First-principles data

- a-Si3N4 surface bearing 4.3 NH2 groups and 4.3 NH groups per nm², bis(ethylcyclopentadienyl)ruthenium adsorbed on a full inhibitor layer of butylamine (bound by BuNH2 → C4H11N*; 1.7 per nm²), less one molecule per cell,, 1.16 nm² supercell: transition-state theory on optB88-vdW//r2SCAN+rVV10 (remark: not checked against measurements; one patch of a glass that a learned potential made; the slab has a lower form; with estimated vibrations) activation energy of non-dissociative desorption at 250 °C (Arrhenius) 1.20 eV, log10 of the rate coefficient for molecular desorption in s⁻¹ at 150 °C 3.9, log10 of the rate coefficient for molecular desorption in s⁻¹ at 250 °C 6.7, log10 of the rate coefficient for molecular desorption in s⁻¹ at 350 °C 8.5
- model SiOCH: methylated a-SiO2, 2.8 Si-CH3 nm⁻², 1.4 OH nm⁻², bis(cyclopentadienyl)cobalt adsorbed on a full inhibitor layer of acetic acid (bound by AcOH + OH* → C2H3O2* + H2O; 0.7 per nm²), 1.45 nm² supercell: transition-state theory on rev-vdW-DF2//r2SCAN+rVV10 (remark: not checked against measurements; one patch of a glass that a learned potential made; the slab may have a lower form; with estimated vibrations) activation energy of non-dissociative desorption at 250 °C (Arrhenius) 0.43 eV, log10 of the rate coefficient for molecular desorption in s⁻¹ at 150 °C 11.0, log10 of the rate coefficient for molecular desorption in s⁻¹ at 250 °C 12.0, log10 of the rate coefficient for molecular desorption in s⁻¹ at 350 °C 12.7
- bare Ru(0001), tetrakis(ethylmethylamido)hafnium adsorbed on a full inhibitor layer of bis(dimethylamino)dimethylsilane (bound by SiMe2(NMe2)2 → SiC6H17N2* + ½ H2; 1.9 per nm²), less one molecule per cell,, 1.57 nm² cell: transition-state theory on rev-vdW-DF2//r2SCAN+rVV10 (remark: not checked against measurements; with estimated vibrations) activation energy of non-dissociative desorption at 250 °C (Arrhenius) 1.06 eV, log10 of the rate coefficient for molecular desorption in s⁻¹ at 150 °C 7.7, log10 of the rate coefficient for molecular desorption in s⁻¹ at 250 °C 10.2, log10 of the rate coefficient for molecular desorption in s⁻¹ at 350 °C 11.8
- a-Al2O3 with 7.2 F/nm², MoO2Cl2 adsorbed on a full inhibitor layer of aniline (bound by aniline → aniline*; 0.9 per nm²), 1.11 nm² supercell: transition-state theory on r2SCAN+rVV10 (remark: not checked against measurements; one patch of a glass that a learned potential made; the slab has a lower form; with estimated vibrations) activation energy of non-dissociative desorption at 400 °C (Arrhenius) 0.94 eV, log10 of the pre-exponential for desorption of the adsorbed molecule without reaction, in s⁻¹, at 400 °C 17.2, log10 of the rate coefficient for molecular desorption in s⁻¹ at 250 °C 8.1, log10 of the rate coefficient for molecular desorption in s⁻¹ at 400 °C 10.1, log10 of the rate coefficient for molecular desorption in s⁻¹ at 550 °C 11.4
- TiN(111) + 1 ML O (next-layer N sites) + 1/3 ML H (on O), bis(cyclopentadienyl)dihydridomolybdenum adsorbed, 0.93 nm² supercell: transition-state theory on optB88-vdW//r2SCAN+rVV10 (remark: not checked against measurements) activation energy of non-dissociative desorption at 250 °C (Arrhenius) 1.05 eV, log10 of the rate coefficient for molecular desorption in s⁻¹ at 150 °C 5.0, log10 of the rate coefficient for molecular desorption in s⁻¹ at 250 °C 7.4, log10 of the rate coefficient for molecular desorption in s⁻¹ at 350 °C 9.0, log10 of the rate coefficient for molecular desorption in s⁻¹ at 450 °C 10.1
- clean (110) facet of W, Si2Cl6 adsorbed, 1.13 nm² supercell: transition-state theory on rev-vdW-DF2//r2SCAN+rVV10 (remark: this method missed its lab check on desorption; a lower, reacted state exists) activation energy of non-dissociative desorption at 250 °C (Arrhenius) 0.56 eV, log10 of the rate coefficient for molecular desorption in s⁻¹ at 150 °C 10.4, log10 of the rate coefficient for molecular desorption in s⁻¹ at 250 °C 11.7, log10 of the rate coefficient for molecular desorption in s⁻¹ at 350 °C 12.5, log10 of the rate coefficient for molecular desorption in s⁻¹ at 450 °C 13.1
- amorphous HfO2 with 6.7 OH per nm², MoO2Cl2 adsorbed on a full inhibitor layer of butylphosphonic acid (bound by BuPO3H2 + OH* → PC4H10O3* + H2O; 3.3 per nm²), 1.19 nm² cell: transition-state theory on r2SCAN+rVV10 (remark: not checked against measurements; one patch of a glass that a learned potential made; the reference layer relaxed to a lower form; with estimated vibrations) activation energy of non-dissociative desorption at 400 °C (Arrhenius) 0.68 eV, log10 of the pre-exponential for desorption of the adsorbed molecule without reaction, in s⁻¹, at 400 °C 17.8, log10 of the rate coefficient for molecular desorption in s⁻¹ at 250 °C 11.2, log10 of the rate coefficient for molecular desorption in s⁻¹ at 400 °C 12.7
- clean (110) facet of Mo, butyl(dimethylamino)dimethylsilane adsorbed, 1.12 nm² supercell: transition-state theory on rev-vdW-DF2//r2SCAN+rVV10 (remark: this method missed its lab check on desorption; crowded by its periodic images) activation energy of non-dissociative desorption at 250 °C (Arrhenius) 1.38 eV, log10 of the rate coefficient for molecular desorption in s⁻¹ at 150 °C 3.6, log10 of the rate coefficient for molecular desorption in s⁻¹ at 250 °C 6.7, log10 of the rate coefficient for molecular desorption in s⁻¹ at 350 °C 8.9, log10 of the rate coefficient for molecular desorption in s⁻¹ at 450 °C 10.4